Simulation summary

At the RPBE level, BCoFe [Ima2, orthorhombic] (remark: doubtful: it includes the strain energy of another functional's geometry) shows an E_f of -0.24 eV per atom.

According to LDA, MoS4W [Cm, monoclinic] (remark: doubtful: it includes the strain energy of another functional's geometry) has an E_f of -1.07 eV per atom.